Computed values

Crystal  Space group  System  Method  Remark  Result
intermetallic Ni2AuIn2  P4/mbm, #127  (100) face, 6.9 Å film  r2SCAN meta-GGA  doubtful: the k-mesh, or the interpolation on it, may be too coarse  E_vac − E_F 4.22 eV
intermetallic YIr4Ga6  I-42m, #121  (001) face, 9.2 Å film  MS0  -  density of states within about 0.2 eV of the Fermi energy 0.533 states/eV per atom
intermetallic Au2Ag  Fddd, #70  substitutional In on the Ag site (InAg), 1 in 8  r2SCAN meta-GGA  -  density of states within about 0.4 eV of the Fermi energy 0.265 states/eV per atom
ZrTa2SiC4  P3m1, #156  -  HSE06 hybrid DFT  -  density of states within about 0.4 eV of the Fermi energy 0.367 states/eV per atom